Simulation summary

We ran SCAN on HfAgGa2 (P4/mmm) and found that its calculated VBM–CBM gap is 0.0 eV. We ran HSE06+D3 on orthorhombic Sb2Se3 (Pnma) (-3% biaxial strain in the (100) plane) and found that its calculated VBM–CBM gap is 1.2 eV. As measured, unstrained Sb2Se3 (orthorhombic, Pnma) has a band gap of 1.2 eV (0 K, approximate).